Ag2Cu3 (space group C2/m, No. 12); HSE06; lowest zone-centre optic mode frequency (negative when imaginary): 98.19 cm⁻¹